DFT results

## HfSiO4 (I41/amd), vanadium (V, which isn't a vacancy) on Hf's site, charge -2, spin 3/2, about C2v symmetry, nucleus: Si with 4 O at 1.61 to 1.63 Å, 2.73 Å from the atom with the most spin
PBEsol on HSE06 geometries results
net spin on the atom (in its Voronoi cell): 0.003 electrons

## wurtzite GaN (P63mc), boron at the gallium position next to iron at the gallium position (BGa–FeGa), charge 0, spin 5/2, about C1 symmetry, nucleus: Ga with 4 N at 1.94 to 1.95 Å, 3.22 Å from the atom with the most spin
DD-PBE0 on HSE06 geometries results
remark: the sign means little, as η is near 1
quadrupole coupling eQVzz/h of ⁶⁹Ga: -1.72 MHz

## β-Si3N4(0001) with 6.0 Si-H and 6.0 NH per nm², etch step (*N)2(*NH)SiH + HCl(g) → (*N)2(*NH)SiCl + H2(g) (HCl replacing H), cell area 1.50 nm²
r2SCAN+rVV10 results
highest occupied level of the slab (before the step, relative to vacuum): -5.15 eV
lowest unoccupied level of the slab (before the step, relative to vacuum): -0.63 eV
change in the cell's outward dipole (at the transition state, from the surface before the step): -0.56 e Å

## zinc-blende CdTe (F-43m), vacancy of Te, in its lowest form at each charge
hybrid DFT (HSE06) results
remark: not checked against measurements
relaxation volume (charge +2, Fermi level at the valence band top): 38.1 Å³
relaxation volume (charge +2, Fermi level at the conduction band bottom): 65.6 Å³
slope of the formation energy with tensile biaxial strain in the (001) plane (charge +2, Fermi level at the valence band top): -66 meV/%
slope of the formation energy with tensile strain under uniaxial stress along [110] (charge +2, Fermi level at the valence band top): -33 meV/%

## amorphous In-Ga-O with In:Ga = 1:5, O atom (bonded to 3 Ga; 3.66 Å from the defect) at interstitial H (charge -1; as a hydroxyl; nearest metals Ga at 2.6 Å, In at 2.7 Å, Ga at 2.8 Å, Ga at 3.1 Å and Ga at 3.2 Å)
LAK on r2SCAN geometries results
remark: such values missed their lab check; a learned potential made the glass; metals trap two of the electrons, and in HSE06 such forms are almost never as stable as charge +1; includes a lasting rearrangement of the glass
quadrupole coupling C_Q of ¹⁷O: 5.21 MHz

## clean tantalum (110) surface, ordered monolayer of the carboxylic acid C7H5F9O2 (R-COOH → RCOO* + ½ H2, R = 1H,1H,2H,2H-perfluorohexyl), grafting density 2.61 molecules/nm², 1 per simulation cell
BEEF-vdW on rev-vdW-DF2 geometries results
remark: this kind of calculation missed its lab check; such changes were mostly too negative; a carboxylate has bent over, and binds through its carbon too
change in work function on coating: -0.42 eV

## reaction Al(N(CH3)2)3* → Al(N(CH3)2)2* + N(CH3)2* on Al/Sc-terminated Al3Sc(111) precovered with 10.3 Sc per nm², supercell area of 2.03 nm²
optB88-vdW//rev-vdW-DF2 results
remark: the same calculation in rev-vdW-DF2 missed its lab check on clean surfaces' barriers; the surface itself rearranges
activation barrier from the adsorbed reactant: 0.22 eV
energy of the transition state relative to the gas-phase reactant: -3.68 eV
energy of the transition state less that on the clean surface, both relative to the gas: -2.09 eV

## baddeleyite-type HfO2, titanium at the hafnium position next to a native oxygen interstitial (Ti_Hf–O_i), charge -1, spin 1/2, about C1 symmetry, nucleus: Hf with 8 O at 2.06 to 2.31 Å, 2.18 Å from the atom with the most spin
PBEsol on HSE06 geometries results
remark: this charge is never the stable one; the isotropic part lacks core polarization
isotropic ¹⁷⁷Hf hyperfine coupling a: -15.9 MHz
axial ¹⁷⁷Hf hyperfine coupling b (A∥ = a + 2b): -0.53 MHz

## cubic ZnS (F-43m) containing 8.0×10²⁰ cm⁻³ substitutional In on Zn sites (3.12% site fraction), ordered doping, neutral -43m-symmetry centers, lattice parameters constrained to those of the undoped r2SCAN crystal
DFT (r2SCAN) results
remark: not checked against measurements
mean nearest-neighbor distance of In: 2.598 Å
displacement of In from the lattice site: 0.00 Å
magnetic moment per dopant: 0.93 μB
mean nearest-neighbor distance of the replaced atom in the undoped host: 2.334 Å

## SiH3N(CH3)2 adsorbed on Ru/Si-terminated CsCl-type RuSi(110) precovered with 7.2 Cl per nm², 0.97 nm² cell
rev-vdW-DF2 results
remark: this method missed its lab check on clean surfaces; the surface itself rearranges; the layer rearranges into a higher form than its reference, and a lower one may exist; it may split as it lands
change in adsorption energy from the clean surface (positive if weaker): 0.82 eV

## Q³ α-cristobalite SiO2(101) surface (4.9 SiOH nm⁻²), band of the bend of OH bonded to Hf and Si (the higher in wavenumber of 2 such; one mode per cell) at the reacting site after the step O-Hf(C5H5)(OH)2* + H2O → O-Hf(OH)3* + CpH (earlier: HfCp(NMe2)3 binds at O-H and loses NMe2 as HNMe2, then H2O replaces the grafted group's NMe2 with OH, releasing HNMe2 (twice)), 1.6 nm² surface cell
r2SCAN+rVV10 results
remark: not checked against measurements; the product may have lower forms
infrared intensity (per cell, field normal to the surface): 220 km/mol

## amorphous In-Ga-O with In:Ga = 1:1, O atom (bonded to 3 In at 2.05 to 2.22 Å), quenched structure 6, no defects
HSE06 on r2SCAN geometries results
remark: such values missed their lab check; a learned potential made the glass
quadrupole coupling C_Q of ¹⁷O: -4.16 MHz